| Formula | Case | Functional | d(I–H) at the TS (bond formed) [Å] | Transition-state interatomic distance of the Ge–H bond broken in the reaction [Å] | Transition-state interatomic distance of the Ge–I bond broken in the reaction [Å] | Lower bound on the TS imaginary frequency [cm-1] |
|---|---|---|---|---|---|---|
| otherwise H-passivated Si(110) surface | reaction I* + H* → HI(g) (recombinative desorption) at two bonded surface atoms (Ge-I and Ge-H), surface supercell of 1.25 nm² | r²SCAN+rVV10 | 1.66 | 2.61 | 2.96 | 78 |